Simulation summary

At the r2SCAN meta-GGA level, TaNiIrPt (space group I-4m2) shows a plasma frequency of 4.69 eV, an RMS Fermi velocity of 4.31 ×10⁵ m/s, a λ × ρ0 of 11.3 ×10⁻¹⁶ Ω m², a lowest free-carrier plasma energy of 4.24 eV, a Drude plasma energy (maximum over directions) of 5.47 eV and a ρ × λ (best axis) of 8.09 ×10⁻¹⁶ Ω m².

At the r2SCAN meta-GGA level, SrCa6Sn3N2 (space group Cmmm) shows a single-crystal elastic constant C11 of 102 GPa, a single-crystal elastic constant C12 of 24.9 GPa, a single-crystal elastic constant C13 of 28.9 GPa, a single-crystal elastic constant C22 of 86.8 GPa, a single-crystal elastic constant C23 of 25.1 GPa and a single-crystal elastic constant C33 of 103 GPa.

At the r2SCAN meta-GGA level, In2GaAlS6 (space group C2/c) shows a convex hull distance ΔE_hull of 56 meV/atom, an atomization energy per atom of 3.75 eV/atom and a density ρ of 3.73 g/cc.

At the r2SCAN meta-GGA level, SrAu2Ge (space group Cmcm) shows a mean ε2 over 800–2500 nm (interband only, no Drude term) of 30.

At the r2SCAN+rVV10 level, PtHBr (space group Ama2) shows an energy offset between the first and second valence bands of 0.11 eV.

At the r2SCAN meta-GGA level, SrPd3Si2 (space group Imma) shows an ε″ (interband, 3 eV) of 8.0 and an ε″ (interband, 5 eV) of 7.0.

According to r2SCAN+U shifted to the HSE06 gap, Na2RaFeV2O8 (space group C2/m) has a refractive index at 589 nm at 25° to the c axis of 2.09, a nb(589 nm) of 2.10 and a refractive index at 589 nm in a direction 25° from the a axis of 2.16.

According to r2SCAN+rVV10, C14H28MnN2O12S2 (space group P-1) has a C 2p PDOS per atom integrated over occupied states of 2.9, a band center ε_2p − E_VBM of occupied C states of -5.27 eV, an O 2p PDOS per atom integrated over occupied states of 5.0, a band center ε_2p − E_VBM of occupied O states of -4.93 eV, a S 3p PDOS per atom integrated over occupied states of 1.2 and a band center ε_3p − E_VBM of occupied S states of -7.77 eV.

According to r2SCAN+U, RbAcCuO3 (space group C2/m) has a V/N of 17.3 Å^3/atom.

At the r2SCAN shifted to the HSE06 gap level, LaSc(AsO4)2 (space group P-3m1) shows a refractive index n (λ → ∞) of 1.78, a high-frequency dielectric constant of 3.16, a RI at 589 nm of 1.80, a birefringence in the long-wavelength limit of 0.035, a double refraction for 589 nm light of 0.035 and a V-number of 46.

According to r2SCAN+U, manganese iron cyclotetraphosphate (space group C2/c) has a convex hull distance ΔE_hull of 0.0 meV/atom and a density ρ of 3.18 g/cc.

At the r2SCAN+rVV10 level, Ba3P2O2S6 (space group P-3m1) shows a single-crystal elastic constant C11 of 46.0 GPa, a single-crystal elastic constant C12 of 31.5 GPa, a single-crystal elastic constant C13 of 23.5 GPa, a single-crystal elastic constant C33 of 106 GPa, a single-crystal elastic constant C44 of 20.2 GPa and a single-crystal elastic constant C14 of -1.4 GPa.